crystal	symmetry	theory	enthalpy of formation [eV per atom]
Bi2Te2BrCl	P3m1	r2SCAN+rVV10	-0.63
Fe₄RhPd	F-43m	r2SCAN	-0.01
Ba₂AuIn₂	C2/m	r2SCAN	-0.62
PoBr	C2/m	r2SCAN+rVV10	-0.33
CaHfNi₁₀	Pmmm	r2SCAN	-0.17
YRh₃Ga₂	P6/mmm	r2SCAN	-0.83
LaNiZn	C2/m	r2SCAN	-0.38
Hf₃CrNi₁₂	P4/mmm	r2SCAN	-0.34
Ta₂Fe₃Al	P6₃/mmc	r2SCAN	-0.24
Ge₂IrTe₂Se₂	C2/m	r2SCAN+rVV10	-0.24
CaAgAl₆	P4/mmm	r2SCAN	-0.15
AgGaSn	Imm2	r2SCAN	0.09
RbPaTe₃	P6₃/mmc	r2SCAN+rVV10	-1.07
Gd₂Ni₂Sn	Cmmm	r2SCAN	-0.54
K₂NaH₂Cl	P4/mmm	r2SCAN	-0.88
Cu₅O(PO₄)₃	P2₁/m	r2SCAN	-1.54
CsRuAgH₆	Cm	r2SCAN	-0.07
Li₄FeTaO₆	C2	r2SCAN+U	-2.49
RbNa₂B₆O₁₀Br	Pnma	r2SCAN	-2.50
NiZrTe2	Cmce	r2SCAN+rVV10	-0.80
YbU₄N₅	R-3m	r2SCAN	-1.56
Cs2CaPuBr6	Fm-3m	r2SCAN+U	-2.10
PbFCl-type europium fluorobromide	P4/nmm	r2SCAN	-3.28
BaPuF5	P4/mmm	r2SCAN+U	-4.21